[rev-vdW-DF2] TiPtS2Se2 in P-3m1, point defect Bi_{S}, 1 out of 8: substitution energy = 1.94 eV